Calculated properties

r2SCAN gives the full-Heusler Ru$_{2}$VGe (211) surface a workfunction of 4.28 eV. r²SCAN+rVV10 gives the rhombohedral CsLa$_{2}$Y$_{2}$Te$_{5}$ (10$\bar{1}$7) surface (space group R$\bar{3}$m) a workfunction of 2.62 eV. r2SCAN predicts that the (101) surface of Tm3Pt3Ga8 (space group Immm) has a workfunction of 3.94 eV. r2SCAN gives the orthorhombic rhodium aluminide (102) surface (space group Pnma) a workfunction of 4.42 eV. r2SCAN gives the (116) surface of Ac5Ni6Rh4B10C5 (space group I4/mmm) (no spin) a workfunction of 3.28 eV. r2SCAN gives the (130) surface of NbPtAl (space group Cmcm) a workfunction of 4.52 eV. r2SCAN predicts that the (13-3) surface of Na3Ta7N12 (space group C2/m) has a workfunction of 3.04 eV. r2SCAN gives the (15-1) surface of Ni2Pd3 (space group C2/c) a workfunction of 4.80 eV. r²SCAN+rVV10 predicts that the tetragonal K$_{3}$Al$_{12}$O$_{4}$N$_{10}$ (001) surface (space group I$\bar{4}$m2) has a workfunction of 3.59 eV. r2SCAN predicts that the monoclinic WNiB (11$\bar{2}$) surface (space group C2/m) (spin-paired calculation) has a workfunction of 5.04 eV. r2SCAN predicts that the cubic Ti$_{4}$As$_{3}$ (100) surface (space group I$\bar{4}$3d) has a workfunction of 4.17 eV. r2SCAN predicts that the L21 Ru$_{2}$NbAl (211) surface has a workfunction of 4.05 eV. r2SCAN gives the tetragonal LaRh$_{2}$P$_{2}$ (211) surface (space group P4/nmm) a workfunction of 3.89 eV. r2SCAN predicts that the tetragonal Sc$_{2}$SiAs (110) surface (space group I4$_{1}$/amd) has a workfunction of 4.04 eV. r²SCAN+rVV10 gives the (0001) surface of NiPt2 (space group P-3m1) (no spin) a workfunction of 5.54 eV. r2SCAN gives the rhombohedral Zr$_{2}$Al$_{4}$C$_{5}$ (0001) surface (space group R$\bar{3}$m) a workfunction of 4.26 eV. r2SCAN gives the tetragonal FeNi$_{2}$Zn (213) surface (space group I4/mmm) a workfunction of 4.62 eV. PBEsol predicts that the tetragonal ScHfN$_{2}$ (110) surface (space group P4/mmm) has a workfunction of 2.25 eV. r2SCAN gives the monoclinic RuSi$_{2}$ (10$\bar{1}$) surface (space group C2/m) a workfunction of 4.72 eV. r2SCAN predicts that the hexagonal Sc$_{2}$CSe (10$\bar{1}$0) surface (space group P6$_{3}$/mmc) has a workfunction of 4.35 eV. r2SCAN gives the hexagonal YHf$_{2}$ZrN$_{4}$ (10$\bar{1}$0) surface (space group P6$_{3}$/mmc) a workfunction of 2.51 eV. r²SCAN+rVV10 predicts that the triclinic Tl$_{5}$Cu$_{4}$Sc$_{10}$S$_{20}$ (13$\bar{2}$) surface (space group P$\bar{1}$) has a workfunction of 5.05 eV. r2SCAN gives the hexagonal HoScOs$_{4}$ (10$\bar{1}$0) surface (space group P6$_{3}$mc) a workfunction of 3.38 eV. r2SCAN predicts that the hexagonal ErPt$_{3}$Ga$_{2}$ (10$\bar{1}$3) surface (space group P6$_{3}$/mmc) has a workfunction of 4.22 eV. PBEsol gives the rhombohedral Hf$_{12}$N$_{13}$ (21$\bar{3}$1) surface (space group R$\bar{3}$) a workfunction of 2.66 eV. r²SCAN+rVV10 predicts that the tetragonal Nb$_{2}$MoAu$_{2}$ (001) surface (space group I4/mmm) has a workfunction of 4.92 eV. r2SCAN gives the cubic iridium(III) sulfate (100) surface (space group Ia$\bar{3}$d) a workfunction of 6.51 eV. PBEsol predicts that the hexagonal AuMoN$_{2}$ (10$\bar{1}$2) surface (space group P6$_{3}$/mmc) has a workfunction of 5.12 eV. r²SCAN+rVV10 gives the rhombohedral Sb$_{7}$Te (0001) surface (space group R$\bar{3}$m) a workfunction of 4.11 eV. r²SCAN+rVV10 gives the cubic Ca$_{2}$Ir (111) surface (space group Fm$\bar{3}$m) a workfunction of 2.66 eV. r2SCAN gives the (10-12) surface of WAlC2 (space group P63/mmc) a workfunction of 4.43 eV. r2SCAN predicts that the (100) surface of Nb4SiS4 (space group I4/mcm) has a workfunction of 5.58 eV.